Computed values

At the DFT (PBEsol) level, BaCaTi2O6 (barium calcium titanium oxide) [P4/mmm, tetragonal] shows a calculated minimum direct band gap of 2.080 eV.

At the DFT-LDA level, Rb2Au2Ti2PN3 [Fmm2, orthorhombic] shows a calculated minimum direct band gap of 0.838 eV.